Computed values

When Mo1 Se3 Te1 W1 (space group P3m1) is calculated with PET-OMat-S+D3(BJ) (machine-learned potential), the volume is 20.9 Å^3/atom.
We ran DFT (PBE) on Al1 In1 Mg1 O4 (space group R3m) (under 4 GPa pressure) and found that its calculated VBM–CBM gap is 2.86 eV.
When Gd1 Ir2 Si1 (space group Pnma) is calculated with PBE+U, the volume is 17.2 Å^3/atom.
We ran revPBE on As1 In3 P1 Sb1 (space group Imm2) and found that its E_form is -0.20 eV/atom.
When Li2C3 (space group C2/m) is calculated with PBE+D3(BJ), the calculated VBM–CBM gap is 0.00 eV.
When WO3 (space group Cmcm) (-3% uniaxial strain along [100]) is calculated with MACE-MPA-0 (machine-learned potential), the lowest ω_opt(Γ) (< 0 if imaginary) is -84.74 cm^-1.
We ran PBE+D3(BJ) on WS2 (space group P63/mmc) (+1.6% biaxial strain in the (0001) plane) and found that its lowest ω_opt(Γ) (< 0 if imaginary) is 29.24 cm^-1 and its one-third of the trace of the high-frequency dielectric tensor is 11.80. When unstrained WS2 (3R, R3m) is measured, the electronic permittivity is 19 (in the basal plane, 298 K, derived from reflectance at 0.83 um).
When zinc-blende GaP (+1% [110] uniaxial strain) is calculated with PBE0@PBE, the calculated VBM–CBM gap is 2.81 eV. Experiment gives unstrained GaP (cubic, F-43m) a band gap of 2.26 eV (300 K).